First-principles data

Within RPBE + defect scattering theory, off-center F on the Ti site in Al$_{3}$Ti (titanium trialuminide) (space group I4/mmm) (TiAl3 prototype, Pearson symbol tI8) (remark: not checked against measurements) is found to have an average residual resistivity per at.% over crystal directions, dilute limit of 43.1 μΩ cm per at.%.

Within RPBE + defect scattering theory, Hf on Al's site in RuAl (space group Pm-3m) (remark: not checked against measurements) is found to have a dρ_0/dc (c → 0) of 3.59 μΩ cm per at.%.